Relaxed structures from a DFT study of interstitial Zn at the Al core of the 30° Shockley partial in AlAs (F-43m)

They can include metastable forms and reference structures, such as a clean host or a free molecule. Learned potentials proposed many of the starting structures, and made any amorphous part.

The defect in the perfect supercell (Al288As288Zn, charge +2), relaxed in r2SCAN:
577
Lattice="20.8685 -19.675 0 20.8685 19.675 0 0 0 16.0646" pbc="T T T"
As 20.87 -17.216 0.001
Al 23.19 -16.398 0.001
As 16.232 -13.936 0.001
As 23.187 -13.938 0.001
Al 18.551 -13.116 0.001
Al 25.505 -13.123 0.002
As 11.595 -10.655 0.001
As 18.549 -10.658 0.001
As 25.505 -10.66 0.001
Al 13.914 -9.836 0.002
Al 20.865 -9.839 0.002
Al 27.819 -9.848 0.008
As 13.913 -7.378 0.001
As 20.862 -7.38 0.003
Al 9.277 -6.559 0.001
Al 16.23 -6.558 0.002
Al 23.172 -6.558 0.009
Al 30.13 -6.53 0.014
As 9.276 -4.1 0.001
As 16.232 -4.099 0.001
As 23.19 -4.1 -0.001
As 30.13 -4.09 0.022
Al 4.642 -3.28 0.002
Al 11.595 -3.282 0.001
Al 18.548 -3.28 0.001
Al 25.502 -3.273 0.004
Al 32.431 -3.276 0.014
As 4.639 -0.821 0.001
As 11.594 -0.821 0.001
As 18.55 -0.821 0.001
As 25.504 -0.818 0.001
As 39.421 -0.819 0.002
Al 0.007 0.001 0.001
Al 6.958 -0.004 0.001
Al 13.912 -0.005 0.002
Al 20.865 0 0.002
Al 27.817 0.001 0.004
Al 34.788 0.009 0.008
As 6.957 2.457 0.001
As 13.913 2.457 0.003
As 20.869 2.459 0.002
As 27.826 2.457 -0.001
As 34.783 2.461 0.001
Al 9.275 3.271 0.001
Al 16.231 3.276 -0.001
Al 23.185 3.28 0.002
Al 30.138 3.293 0.009
Al 37.105 3.283 0.002
As 9.274 5.736 0.002
As 23.189 5.738 0.002
As 30.143 5.746 0.003
Al 11.589 6.554 -0.001
Al 18.552 6.555 0.001
Al 25.507 6.559 0.002
Al 32.464 6.564 0.003
As 18.55 9.017 0
As 25.508 9.016 0.001
Al 13.929 9.793 0.026
Al 20.873 9.836 0.001
Al 27.827 9.838 0.002
As 27.827 12.296 0.001
Al 16.279 13.116 0.026
Al 23.192 13.115 -0.001
As 23.19 15.574 0.003
Al 18.553 16.401 -0.001
As 14 12.235 0.14
Al 19.714 -16.394 2.009
As 19.71 -13.936 2.009
As 26.664 -13.94 2.009
Al 15.074 -13.114 2.009
Al 22.029 -13.118 2.009
As 15.073 -10.657 2.009
As 22.028 -10.659 2.009
As 28.982 -10.663 2.01
Al 10.435 -9.836 2.01
Al 17.39 -9.837 2.01
Al 24.343 -9.841 2.01
As 10.435 -7.378 2.009
As 17.39 -7.379 2.01
As 24.348 -7.381 2.007
As 31.305 -7.38 2
Al 12.753 -6.559 2.009
Al 19.705 -6.558 2.012
Al 26.66 -6.559 2.012
Al 33.622 -6.559 2.043
As 5.798 -4.1 2.01
As 12.754 -4.1 2.009
As 19.71 -4.1 2.009
As 26.66 -4.101 2.011
As 33.624 -4.101 2
Al 8.117 -3.282 2.009
Al 15.072 -3.28 2.01
Al 22.025 -3.277 2.009
Al 28.963 -3.265 2.033
Al 35.944 -3.27 2.009
As 1.161 -0.82 2.009
As 8.116 -0.822 2.009
As 15.072 -0.82 2.01
As 22.027 -0.82 2.009
As 28.984 -0.814 2.011
As 35.945 -0.817 2.01
Al 3.482 -0.002 2.009
Al 10.435 -0.005 2.009
Al 17.389 -0.002 2.008
Al 24.341 0.003 2.011
Al 31.301 0.005 2.012
Al 38.267 0.007 2.01
As 3.479 2.458 2.009
As 10.434 2.457 2.009
As 17.391 2.458 2.007
As 24.346 2.459 2.01
As 31.306 2.459 2.007
As 38.262 2.462 2.009
Al 5.797 3.273 2.009
Al 12.751 3.275 2.008
Al 19.708 3.277 2.009
Al 26.663 3.281 2.009
Al 33.624 3.285 2.01
As 12.752 5.74 2.007
As 19.71 5.737 2.009
As 26.667 5.737 2.009
As 33.623 5.74 2.009
Al 8.112 6.548 2.01
Al 15.078 6.535 2.017
Al 22.029 6.557 2.009
Al 28.984 6.562 2.012
As 15.087 8.991 2.028
As 22.03 9.016 2.008
As 28.985 9.019 2.01
Al 10.427 9.83 2.009
Al 17.402 9.829 2.014
Al 24.35 9.836 2.009
As 17.421 12.291 2.028
As 24.349 12.295 2.007
Al 19.734 13.117 2.017
Al 26.669 13.116 2.008
As 19.707 15.576 2.007
Al 22.031 16.397 2.008
As 20.87 -17.216 4.017
Al 23.19 -16.398 4.017
As 16.233 -13.935 4.017
As 23.187 -13.938 4.017
Al 18.552 -13.115 4.017
Al 25.504 -13.123 4.017
As 11.595 -10.658 4.017
As 18.551 -10.657 4.017
As 25.504 -10.661 4.017
Al 13.913 -9.837 4.017
Al 20.868 -9.838 4.017
Al 27.817 -9.846 4.016
As 13.912 -7.379 4.017
As 20.871 -7.379 4.017
As 27.823 -7.384 4.016
Al 9.276 -6.559 4.017
Al 16.228 -6.558 4.017
Al 23.187 -6.559 4.017
Al 30.131 -6.559 4.013
As 9.276 -4.1 4.017
As 16.233 -4.099 4.017
As 23.184 -4.101 4.018
As 30.147 -4.101 4.018
As 37.1 -4.098 4.015
Al 4.64 -3.28 4.017
Al 11.595 -3.282 4.017
Al 18.55 -3.279 4.017
Al 25.493 -3.276 4.017
Al 32.458 -3.267 4.013
As 4.638 -0.821 4.017
As 11.594 -0.821 4.017
As 18.549 -0.82 4.017
As 25.505 -0.819 4.018
As 32.468 -0.816 4.016
As 39.422 -0.819 4.017
Al 0.007 0.002 4.017
Al 6.958 -0.004 4.017
Al 13.911 -0.002 4.017
Al 20.865 0 4.017
Al 27.817 0.011 4.018
Al 34.786 0.01 4.016
As 6.956 2.456 4.017
As 13.911 2.46 4.017
As 20.868 2.459 4.017
As 27.825 2.463 4.018
As 34.784 2.463 4.017
Al 9.274 3.271 4.017
Al 16.233 3.265 4.019
Al 23.185 3.28 4.017
Al 30.144 3.28 4.017
Al 37.105 3.285 4.017
As 9.274 5.734 4.017
As 16.239 5.723 4.021
As 23.187 5.738 4.017
As 30.146 5.736 4.017
Al 11.591 6.55 4.016
Al 18.555 6.55 4.019
Al 25.506 6.557 4.017
Al 32.463 6.561 4.017
As 11.593 9.016 4.015
As 18.558 9.011 4.02
As 25.507 9.016 4.017
Al 13.913 9.823 4.019
Al 20.878 9.834 4.019
Al 27.825 9.84 4.017
As 13.925 12.288 4.025
As 20.886 12.294 4.021
As 27.825 12.297 4.017
Al 16.245 13.12 4.019
Al 23.202 13.117 4.019
As 23.186 15.576 4.017
Al 18.557 16.4 4.016
Al 19.714 -16.394 6.024
As 19.71 -13.936 6.025
As 26.664 -13.94 6.024
Al 15.074 -13.114 6.025
Al 22.029 -13.118 6.025
As 15.072 -10.657 6.025
As 22.028 -10.659 6.025
As 28.982 -10.663 6.022
Al 10.435 -9.836 6.024
Al 17.39 -9.837 6.024
Al 24.343 -9.841 6.023
As 10.435 -7.378 6.025
As 17.389 -7.379 6.024
As 24.35 -7.38 6.027
As 31.301 -7.383 6.031
Al 12.753 -6.559 6.025
Al 19.704 -6.558 6.021
Al 26.664 -6.558 6.02
Al 33.609 -6.55 5.986
As 5.798 -4.1 6.024
As 12.754 -4.1 6.025
As 19.71 -4.099 6.026
As 26.661 -4.101 6.025
As 33.626 -4.095 6.031
Al 8.118 -3.281 6.025
Al 15.072 -3.281 6.025
Al 22.025 -3.277 6.026
Al 28.965 -3.265 6.003
Al 35.948 -3.268 6.019
As 1.161 -0.82 6.025
As 8.116 -0.822 6.025
As 15.072 -0.821 6.024
As 22.027 -0.82 6.026
As 28.984 -0.815 6.025
As 35.945 -0.816 6.022
Al 3.482 -0.002 6.025
Al 10.435 -0.005 6.025
Al 17.39 -0.004 6.027
Al 24.34 0.004 6.023
Al 31.302 0.002 6.02
Al 38.268 0.007 6.022
As 3.478 2.457 6.025
As 10.434 2.457 6.025
As 17.392 2.455 6.029
As 24.346 2.46 6.026
As 31.306 2.457 6.027
As 38.262 2.462 6.024
Al 5.797 3.273 6.025
Al 12.751 3.274 6.026
Al 19.709 3.276 6.026
Al 26.662 3.28 6.026
Al 33.624 3.285 6.023
As 12.752 5.74 6.026
As 19.712 5.736 6.028
As 26.666 5.737 6.026
As 33.623 5.739 6.025
Al 8.112 6.547 6.022
Al 15.077 6.538 6.023
Al 22.03 6.556 6.027
Al 28.983 6.563 6.022
As 15.083 9 6.017
As 22.032 9.015 6.028
As 28.985 9.02 6.024
Al 10.426 9.826 6.019
Al 17.402 9.829 6.026
Al 24.352 9.836 6.026
As 17.41 12.291 6.017
As 24.352 12.295 6.029
Al 19.73 13.117 6.023
Al 26.671 13.116 6.027
As 19.707 15.576 6.026
Al 22.032 16.397 6.026
As 13.973 12.254 7.925
As 20.87 -17.216 8.033
Al 23.19 -16.398 8.033
As 16.232 -13.936 8.033
As 23.188 -13.938 8.033
Al 18.551 -13.116 8.032
Al 25.505 -13.123 8.032
As 11.595 -10.655 8.033
As 18.549 -10.658 8.033
As 25.505 -10.66 8.032
Al 13.913 -9.835 8.033
Al 20.865 -9.839 8.031
Al 27.819 -9.849 8.025
As 13.913 -7.378 8.033
As 20.86 -7.38 8.029
As 27.833 -7.384 8.037
Al 9.278 -6.559 8.034
Al 16.23 -6.558 8.032
Al 23.17 -6.557 8.023
Al 30.132 -6.534 8.019
As 9.276 -4.1 8.033
As 16.231 -4.099 8.033
As 23.19 -4.099 8.036
As 30.134 -4.093 8.016
As 37.092 -4.097 8.034
Al 4.643 -3.281 8.033
Al 11.595 -3.282 8.033
Al 18.548 -3.28 8.033
Al 25.503 -3.271 8.031
Al 32.435 -3.277 8.019
As 4.639 -0.821 8.033
As 11.594 -0.822 8.033
As 18.55 -0.822 8.034
As 25.503 -0.818 8.034
As 32.471 -0.826 8.037
As 39.421 -0.818 8.031
Al 0.008 0.002 8.033
Al 6.958 -0.004 8.033
Al 13.912 -0.005 8.033
Al 20.865 0 8.033
Al 27.816 0 8.031
Al 34.789 0.009 8.025
As 6.956 2.457 8.033
As 13.913 2.457 8.032
As 20.869 2.458 8.034
As 27.826 2.456 8.036
As 34.783 2.461 8.032
Al 9.275 3.27 8.033
Al 16.232 3.273 8.036
Al 23.185 3.28 8.034
Al 30.137 3.295 8.023
Al 37.105 3.283 8.032
As 9.274 5.735 8.031
As 16.233 5.737 8.037
As 23.189 5.737 8.034
As 30.143 5.747 8.03
Al 11.589 6.548 8.035
Al 18.554 6.552 8.035
Al 25.507 6.559 8.034
Al 32.463 6.564 8.031
As 11.589 9.024 8.034
As 18.553 9.015 8.036
As 25.509 9.016 8.034
Al 13.923 9.785 8.023
Al 20.876 9.835 8.035
Al 27.827 9.838 8.033
As 20.87 12.295 8.037
As 27.828 12.296 8.034
Al 16.284 13.124 8.023
Al 23.194 13.116 8.036
As 23.19 15.574 8.032
Al 18.559 16.403 8.035
Al 33.723 -6.63 9.881
Al 19.713 -16.397 10.04
As 19.708 -13.939 10.041
As 26.667 -13.936 10.041
Al 15.075 -13.112 10.04
Al 22.026 -13.121 10.04
As 15.073 -10.655 10.041
As 22.023 -10.661 10.04
As 28.987 -10.652 10.038
Al 10.436 -9.836 10.041
Al 17.391 -9.836 10.041
Al 24.337 -9.846 10.035
As 10.436 -7.378 10.042
As 17.389 -7.378 10.041
As 24.32 -7.384 10.032
Al 12.754 -6.559 10.041
Al 19.704 -6.558 10.04
Al 26.615 -6.55 10
As 5.798 -4.1 10.041
As 12.754 -4.1 10.041
As 19.709 -4.1 10.042
As 26.673 -4.097 10.05
Al 8.118 -3.282 10.041
Al 15.072 -3.281 10.041
Al 22.023 -3.277 10.04
Al 28.985 -3.28 10.011
As 1.162 -0.82 10.041
As 8.116 -0.822 10.041
As 15.072 -0.821 10.041
As 22.026 -0.82 10.042
As 28.984 -0.828 10.05
As 35.936 -0.824 10.038
Al 3.484 -0.001 10.041
Al 10.435 -0.006 10.041
Al 17.389 -0.003 10.042
Al 24.338 0.005 10.041
Al 31.279 0.044 10
Al 38.27 0.001 10.039
As 3.48 2.459 10.041
As 10.435 2.457 10.041
As 17.391 2.457 10.043
As 24.346 2.46 10.042
As 31.299 2.486 10.033
As 38.258 2.457 10.041
Al 5.8 3.275 10.04
Al 12.754 3.267 10.04
Al 19.709 3.276 10.042
Al 26.662 3.282 10.041
Al 33.626 3.291 10.036
As 12.756 5.733 10.038
As 19.712 5.736 10.043
As 26.667 5.738 10.042
As 33.623 5.744 10.04
Al 8.118 6.548 10.039
Al 15.075 6.548 10.047
Al 22.031 6.556 10.042
Al 28.983 6.563 10.04
As 15.075 9.022 10.049
As 22.031 9.015 10.043
As 28.986 9.019 10.041
Al 17.402 9.829 10.045
Al 24.352 9.836 10.042
As 17.388 12.292 10.049
As 24.35 12.295 10.043
Al 19.72 13.116 10.047
Al 26.67 13.116 10.042
As 19.716 15.575 10.038
Al 22.04 16.397 10.04
As 31.33 -7.35 10.09
As 33.604 -4.134 10.09
Al 35.973 -3.276 10.057
Al 10.442 9.805 10.057
As 20.869 -17.216 12.049
Al 23.189 -16.401 12.049
As 16.235 -13.929 12.049
As 23.182 -13.942 12.049
Al 18.554 -13.114 12.049
Al 25.499 -13.133 12.049
As 11.595 -10.656 12.049
As 18.55 -10.656 12.049
As 25.488 -10.672 12.049
Al 27.804 -9.889 12.05
Al 13.914 -9.836 12.049
Al 20.866 -9.838 12.049
As 13.913 -7.378 12.049
As 20.864 -7.379 12.049
As 27.688 -7.422 12.039
Al 9.277 -6.559 12.05
Al 16.23 -6.558 12.049
Al 23.174 -6.556 12.049
As 9.276 -4.1 12.049
As 16.232 -4.099 12.049
As 23.186 -4.099 12.049
As 37.127 -4.089 12.047
Al 4.642 -3.281 12.05
Al 11.595 -3.282 12.049
Al 18.548 -3.28 12.05
As 4.638 -0.822 12.049
As 11.594 -0.822 12.049
As 18.549 -0.821 12.05
As 25.502 -0.817 12.05
As 39.422 -0.815 12.05
As 32.457 -0.676 12.039
Al 0.01 0.003 12.049
Al 6.958 -0.005 12.049
Al 13.912 -0.005 12.05
Al 20.865 0 12.05
Al 34.823 0.037 12.05
As 6.955 2.456 12.049
As 13.913 2.458 12.05
As 27.824 2.46 12.049
As 34.788 2.482 12.049
Al 9.273 3.267 12.049
Al 30.137 3.291 12.049
Al 37.112 3.292 12.049
As 9.271 5.732 12.05
As 30.144 5.744 12.049
Al 25.507 6.558 12.05
Al 32.464 6.563 12.049
As 11.593 8.988 12.047
Al 13.891 9.81 12.049
Al 27.827 9.838 12.05
As 13.879 12.32 12.022
As 27.827 12.296 12.05
Al 16.25 13.145 12.049
As 23.189 15.575 12.05
Al 29.943 -6.634 12.054
As 30.198 -4.138 12.059
Al 25.494 -3.27 12.05
Al 32.467 -3.066 12.054
Al 27.812 0.008 12.05
As 20.869 2.459 12.05
Al 16.232 3.272 12.05
Al 23.185 3.28 12.05
As 16.234 5.736 12.051
As 23.189 5.738 12.05
Al 11.594 6.517 12.05
Al 18.555 6.552 12.051
As 18.555 9.014 12.052
As 25.509 9.016 12.05
Al 20.877 9.834 12.051
As 20.872 12.294 12.051
Al 23.195 13.116 12.05
Al 18.589 16.408 12.05
Al 32.578 -5.821 12.264
As 31.292 -7.355 14.013
As 33.596 -4.096 14.014
Al 35.969 -3.278 14.037
Al 10.442 9.809 14.037
Al 19.713 -16.397 14.058
As 19.708 -13.939 14.058
As 26.666 -13.937 14.058
Al 15.075 -13.112 14.058
Al 22.026 -13.121 14.059
As 15.073 -10.656 14.058
As 22.023 -10.661 14.058
As 28.987 -10.653 14.06
Al 10.436 -9.836 14.058
Al 17.391 -9.836 14.058
Al 24.338 -9.846 14.062
As 10.436 -7.378 14.058
As 17.389 -7.378 14.058
As 24.325 -7.383 14.062
Al 12.754 -6.559 14.058
Al 19.704 -6.558 14.058
Al 26.624 -6.552 14.091
As 5.798 -4.1 14.058
As 12.754 -4.1 14.058
As 19.709 -4.1 14.057
As 26.671 -4.098 14.05
Al 8.118 -3.282 14.058
Al 15.072 -3.281 14.058
Al 22.023 -3.277 14.059
Al 28.981 -3.277 14.091
As 1.162 -0.82 14.058
As 8.116 -0.822 14.057
As 15.072 -0.821 14.058
As 22.026 -0.82 14.058
As 28.985 -0.825 14.05
As 35.937 -0.825 14.06
Al 3.483 -0.001 14.058
Al 10.435 -0.006 14.058
Al 17.389 -0.003 14.058
Al 24.339 0.005 14.059
Al 31.283 0.037 14.092
Al 38.269 0.002 14.06
As 3.48 2.459 14.058
As 10.435 2.457 14.058
As 17.391 2.457 14.058
As 24.346 2.46 14.058
As 31.301 2.481 14.062
As 38.259 2.458 14.058
Al 5.799 3.274 14.058
Al 12.754 3.268 14.06
Al 19.709 3.277 14.058
Al 26.662 3.282 14.059
Al 33.626 3.291 14.062
As 12.756 5.734 14.062
As 19.711 5.737 14.059
As 26.667 5.738 14.058
As 33.623 5.744 14.058
Al 8.117 6.548 14.06
Al 15.073 6.554 14.053
Al 22.03 6.556 14.059
Al 28.983 6.563 14.059
As 15.07 9.028 14.054
As 22.031 9.016 14.059
As 28.985 9.019 14.058
Al 17.398 9.832 14.056
Al 24.351 9.836 14.058
As 17.38 12.295 14.054
As 24.349 12.295 14.058
Al 19.714 13.116 14.053
Al 26.67 13.116 14.058
As 19.715 15.574 14.062
Al 22.039 16.396 14.06
Zn 33.769 -6.662 14.305
As 27.831 -7.384 16.063
As 37.089 -4.101 16.061
As 32.469 -0.824 16.063
As 16.231 5.74 16.063
As 11.592 9.028 16.061
As 20.868 12.296 16.063
